Calculated properties

compound	symmetry	functional	volume per atom [Å^3/atom]
HfSr₂Se₄	I4/mmm, No. 139	r2SCAN	29.4